Task: estimate the DFT (PBEsol) result for RbAgPtF₆ [P312, #149].
Answer: Voigt–Reuss–Hill shear modulus 7.61 GPa, E_VRH 20.63 GPa, elastic tensor component C11 46.93 GPa, elastic tensor component C12 34.59 GPa and elastic tensor component C13 16.74 GPa

Q: What does MACE-MPA-0 (machine-learned potential) give for TiPdSi [P6̄2m, #189]?
A: The Voigt–Reuss–Hill shear modulus is 68.61 GPa, the E_VRH is 178.8 GPa, the structural energy difference relative to the Pnma form is 52.74 meV atom⁻¹, the Poisson's ratio from the Hill-averaged bulk and shear moduli is 0.303, the longitudinal wave speed cL in a polycrystal is 5.977 km/s and the polycrystalline transverse sound velocity is 3.177 km/s.